transition-state theory on PBEsol run on a single Cl adatom on Ru(10-10) (remark: the same calculation in r2SCAN+rVV10 missed its lab check on barriers) finished: rate per path of hopping in the easiest direction (25 °C) = 310000 s⁻¹, rate per path of hopping in the easiest direction (100 °C) = 7.7e+06 s⁻¹, rate per path of hopping in the easiest direction (250 °C) = 3e+08 s⁻¹, rate per path of hopping in the easiest direction (400 °C) = 2.3e+09 s⁻¹
DFT-r2SCAN run on hydrogen interstitial (H_i) in a-In-Sn-Zn-O with In:Sn:Zn = 3:1:2, charge +1, hydroxyl O bonded to Zn at 2.03 Å and In at 2.21 and 2.21 Å, next O at 1.65 Å from H (remark: a learned potential made the glass; this method's wavenumbers just missed their lab check) finished: harmonic O-H stretch wavenumber = 2903 cm-1, O-H bond length = 1.006 Å, Bader charge of H = 0.61 e
r2SCAN + transition-state theory run on H_i in a-Sn-Zn-O (Sn:Zn = 1:2), averaged over sites (remark: a learned potential made the glass; not checked against measurements; in r2SCAN it would probably ionise first at some sites) finished: log10 of the lowest-barrier hop's rate per second (charge -1, H moves among the metals, at 100 °C) = 0.6, log10 of the lowest-barrier hop's rate per second (charge -1, H moves among the metals, at 250 °C) = 4.2, log10 of the lowest-barrier hop's rate per second (charge -1, H moves among the metals, at 400 °C) = 6.2
r2SCAN on r2SCAN+rVV10 geometries run on bare Ta(110), C atom (in CH3; bonded to 3 H, and to 3 Ta of the surface) of the adsorbed product of the step GaMe3 → GaMe2* + Me*, coverage 0.81 per nm² (remark: the product may have lower forms) finished: Bader charge of C (ground state) = -0.67 e, Bader charge of C (with the core hole, counting its charge) = -1.35 e, adsorbate's gain of Bader electrons with the core hole (which overstates the charge transfer) = 0.58